Calculated properties

According to DFT (LDA), a bilayer of GaSe-type Ga2SSe (Se-Ga-Ga-S from the bottom) on ZrS2 in AbC BaaB stacking (sites lettered from the bottom, anions in capitals, strained to a common lattice) (remark: not checked against measurements) has an energy relative to AbC AccA stacking of 25.37 meV per unit cell, a vertical separation between the closest atomic planes of neighboring layers of 3.040 Å, an out-of-plane potential difference (top minus bottom, in vacuum) of -195.5 mV, an interlayer shear mode frequency in the rigid-layer approximation of 10.7 cm-1 and an out-of-plane rigid-layer mode frequency of 32.5 cm-1.

At the rev-vdW-DF2 level, an antiparallel bilayer of GaSe-type AlSe on HfSe2 midway between AbC AccA and AbC BaaB stacking (sites lettered from the bottom, anions in capitals, strained to a common lattice) (remark: not checked against measurements; sensitive to the choice of valence shells) shows an energy relative to AbC AccA stacking of 20.25 meV per unit cell and a vertical separation between the closest atomic planes of neighboring layers of 3.275 Å.

According to r²SCAN+rVV10, a bilayer of GaSe-type GaInS2 (S-Ga-In-S from the bottom) on PtSe2 with its upper layer shifted 5/6 of the cell's long diagonal from AbC CbbC stacking (sites lettered from the bottom, anions in capitals, strained to a common lattice, AbC AccA is at 1/3) (remark: not checked against measurements) has an energy relative to AbC AccA stacking of 51.56 meV per unit cell, a vertical separation between the closest atomic planes of neighboring layers of 3.538 Å and an out-of-plane potential difference (top minus bottom, in vacuum) of -342.8 mV.

At the r²SCAN+rVV10 level, a bilayer of GaSe-type Ga2SSe (S-Ga-Ga-Se from the bottom) on SnS2 with its upper layer shifted 7/12 of the cell's long diagonal from AbC CbbC stacking (notation read upward, anions as capital letters, coherently strained to a shared lattice, AbC-AccA at 1/3) (remark: not checked against measurements) shows an energy relative to AbC AccA stacking of 10.58 meV per unit cell, a vertical separation between the closest atomic planes of neighboring layers of 3.191 Å and an out-of-plane potential difference (top minus bottom, in vacuum) of 226.4 mV.

At the r²SCAN+rVV10 level, a bilayer of GaSe-type Ga2SSe (S-Ga-Ga-Se from the bottom) on PtSe2 with its upper layer shifted 5/6 of the cell's long diagonal from AbC CbbC stacking (sites lettered from the bottom, anions in capitals, strained to a common lattice, AbC AccA is at 1/3) (remark: not checked against measurements) shows an energy relative to AbC AccA stacking of 47.43 meV per unit cell, a vertical separation between the closest atomic planes of neighboring layers of 3.558 Å and an out-of-plane potential difference (top minus bottom, in vacuum) of 290.9 mV.